compound	theory	remark	surface reaction energy ΔE, each adsorbate in its own cell [eV]
Mo(CO)(NO)* → Mo(CO)* + NO* on Mo(111)	rev-vdW-DF2	this method puts whole depositions too far uphill	0.24